Simulation summary

Q: What does r2SCAN meta-GGA give for Sr2AuBiO6 [No. 12]?
A: The harmonic mean of the directional hole effective masses is 2.899 m0.

Task: estimate the optB88-vdW result for PtS2O8 [C2/m] (remark: doubtful).
Answer: harmonic mean of the directional hole effective masses 3.857 m0